Q: What does HSE06 on r2SCAN geometries give for an In atom (bonded to 5 O; 3.97 Å from the defect) at interstitial H (charge -1; as a hydroxyl; nearest metals In at 2.6 Å, In at 2.7 Å, In at 2.7 Å, In at 2.8 Å and In at 2.9 Å) in am-In2O3 (remark: such values missed their lab check, which had only other elements; a learned potential made the glass; it may ionize in a larger cell; metals trap two of the electrons, and in HSE06 such forms are almost never as stable as charge +1)?
A: The C_Q(¹¹⁵In) is -249 MHz.

Q: What does PBEsol ΔSCF on r2SCAN+rVV10 geometries give for an F atom (in C5H6F3O2; bonded to C; one of 3 alike) of reacted trifluoroacetylacetone (enol) (turned into C5H6F3O2 (with H from the slab, on Si)) on Si(100)-(2×1), with one H on each dimer atom (coverage 0.85 per nm²) (remark: its lab check passed, but had no case like this; other products may be lower)?
A: The binding energy Eb of the fluorine 1s level with respect to the vacuum level of the surface without adsorbates (calibrated to one measured line) is 692.18 eV.

Q: What does r²SCAN give for N-doped amorphous Ga-Zn-O (one N_O, Ga:Zn = 1:2) (at the oxygen site bound to gallium at 1.86 and 1.87 Å and to zinc at 2.00 Å before defect formation) (remark: a learned potential made the glass; not checked against measurements, and a related check on crystals missed; the RPA puts such levels lower in energy; one site in one model)?
A: The trap depth Ec − Et (+1/-1) is 0.98 eV.

Task: estimate the PBEsol on r2SCAN geometries result for Na migration by the vacancy mechanism in Ti5Si3 in P63/mcm (on Ti's site, paired with a vacancy of Ti) (remark: the same calculation in r2SCAN missed its lab check).
Answer: activation energy of diffusion at a fixed vacancy concentration 2.57 eV

Task: estimate the HSE06 on r2SCAN geometries result for a Zn atom (bonded to 4 O; 3.36 Å from the defect) at an O vacancy (charge +2; the missing O was bonded to 4 Zn; nearest metals Zn at 2.2 Å, Zn at 2.3 Å, Zn at 2.5 Å, Zn at 2.6 Å and Zn at 2.7 Å) in a-In–Ga–Zn–O with cation ratio In:Ga:Zn = 1:3:6 (remark: such values missed their lab check; a learned potential made the glass).
Answer: ⁶⁷Zn NQCC (C_Q) 21.3 MHz

Task: estimate the HSE06 on r2SCAN geometries result for a Zn atom (bonded to 5 O; 2.72 Å from the defect) at interstitial H (charge +1; as a hydroxyl; nearest metals Zn at 2.2 Å, Ga at 2.3 Å, In at 2.4 Å, In at 2.6 Å and Zn at 2.7 Å) in amorphous InGaZnO4 (remark: such values missed their lab check; a learned potential made the glass).
Answer: ⁶⁷Zn NQCC (C_Q) -3.9 MHz

Q: What does rev-vdW-DF2 give for the reaction CH3N(C)CH3* → CH3N(C)CH2* + H* on Al/Co-terminated CoAl(110) (remark: not checked against measurements)?
A: The reaction energy with each species adsorbed separately is 0.31 eV.

Task: estimate the harmonic transition-state theory on RPBE//rev-vdW-DF2 result for the reaction Si2H6* → SiH3SiH2* + H* on Cu(111) (remark: it probably has a faster way to split).
Answer: log10 of the reverse reaction rate per site in s⁻¹ at unit coverages and 300 °C 11.8 and log10 of the reaction probability per gas-surface collision at 300 °C -4.8